Calculated properties

| Crystal | Symmetry | Case | Functional | Result |
|---|---|---|---|---|
| BaZn2(PO4)2 | P21/c | oxygen-site fluorine (F_O), site 4e at 0.44 0.65 0.62, in the growth that favours it most | r²SCAN with HSE06 band edges | formation energy E_f of the defect with charge +1 for a Fermi level at the top of the valence band -2.53 eV; formation energy E_f of the defect with charge -1 for a Fermi level at the top of the valence band 5.45 eV |
| Sb4(P2Se6)3 | P21/c | (10-4) surface, ending in Se over Se and Se | r²SCAN+rVV10 | filled surface-state position with respect to the VB maximum 0.15 eV; tensile surface stress τ averaged over in-plane directions 0.1 N/m |
| La2GaN3 | C2/c | nitrogen on the gallium site (N_Ga) | r²SCAN with HSE06 band edges | number of unpaired electrons (q = +2) 0.00; number of unpaired electrons (q = 0) 0.00; number of unpaired electrons (q = -1) 1; number of unpaired electrons (q = -2) 0.00 |
| TaIr2Ge2 | Pnnm | (031) surface, ending in Ir2Ge over Ta | DFT (r2SCAN) | work function 4.69 eV |
| CuAu-ordered GaAlAs2 | P-4m2 | migration of the aluminum interstitial, ion charge: 3, path: the easiest | r²SCAN on a learned potential's paths | diffusion barrier 1.00 eV |
| Ba2Ti7O16 | R-3 | (11-23) surface, outermost layer 2 O, subsurface 3 O | DFT (r2SCAN) | surface energy per unit area 0.42 J m⁻² |
| SbF5 | C2/c | (110) surface, outermost layer F, subsurface F, F, F and F | r²SCAN+rVV10 | surface energy per unit area 0.14 J m⁻² |
| Fe4AlSi3 | P4/mmm | (001) surface, outermost layer a half layer of AlSi, subsurface 2 Fe | DFT (r2SCAN) | surface relaxation Δz of the outer Al atoms (relative to the slab center, outward positive) -0.07 Å; surface relaxation Δz of the outer Si atoms (relative to the slab center, outward positive) -0.24 Å |
| MgTiN2 | R-3m | (10-14) surface, outermost layer MgTiN2, subsurface MgTiN2 | DFT (r2SCAN) | tensile surface stress τ averaged over in-plane directions 3.1 N/m |
| tetragonal YOF | P4/nmm | oxygen-site nitrogen (N_O) | r²SCAN with HSE06 band edges | trap level Et − Ev (2+/3+) 1.33 eV; trap depth Ec − Et (2+/3+) 5.30 eV; trap level Et − Ev (−/0) 2.32 eV; trap depth Ec − Et (−/0) 4.32 eV |
| La2MoO5 | I4/m | (211) surface, outermost layer 4 O, subsurface MoO, from the bulk band edges | hybrid DFT (HSE06) | conduction band minimum below the vacuum level 3.58 eV |
| ScOCl | Pmmn | scandium-site nickel (Ni_Sc) | DD-RSH-CAM | trap level Et − Ev (−/0) 1.35 eV; trap depth Ec − Et (−/0) 6.49 eV |
| Ca4GeSe5 | I4 | (100) surface, ending in half a plane of GeSe over CaSe, from the bulk band edges | r²SCAN+rVV10 | ionization energy 4.91 eV |
| LaScPt2Si2 | P-3m1 | (10-10) surface, ending in LaSc over PtSi | DFT (r2SCAN) | work function 2.59 eV |
| θ-Al2O3 | C2/m | N on O's site next to Si on Al's site | hybrid DFT (HSE06) | net magnetic moment of the defect with charge +2 0 μ_B; net magnetic moment of the defect with charge +1 1 μ_B; net magnetic moment of the defect with charge 0 0 μ_B |
| Ba2PdAs2 | C2/m | (100) surface, outermost layer Ba, subsurface As | r²SCAN+rVV10 | surface relaxation Δz of the outer Ba atoms (relative to the slab center, outward positive) -0.40 Å |